{"compound": "amorphous mixed oxide of indium, gallium and zinc in the atomic proportions 3:2:1", "system": "O atom (bonded to 1 Ga and 2 Zn; 3.81 Å from the defect) at an O vacancy holding one H (charge -1; as H on metal; the missing O was bonded to 2 In and 1 Ga; nearest metals Ga at 1.7 Å, In at 1.8 Å, In at 2.2 Å, Ga at 3.1 Å and Ga at 3.4 Å)", "method": "HSE06 on r²SCAN geometries", "remark": "such values missed their lab check; a learned potential made the glass; it may ionize in a larger cell; metals trap two of the electrons, and in HSE06 such forms are almost never as stable as charge +1", "NQCC C_Q for ¹⁷O [MHz]": 5.39}
{"compound": "amorphous In-Ga oxide (In:Ga = 1:5)", "system": "O atom (bonded to 3 Ga; 2.69 Å from the defect) at interstitial H (charge -1; as H on metal; nearest metals Ga at 1.6 Å, Ga at 2.3 Å, Ga at 2.4 Å, Ga at 2.9 Å and In at 3.2 Å)", "method": "HSE06 on r²SCAN geometries", "remark": "such values missed their lab check; a learned potential made the glass; usually not the lowest form at this charge", "NQCC C_Q for ¹⁷O [MHz]": 6.86}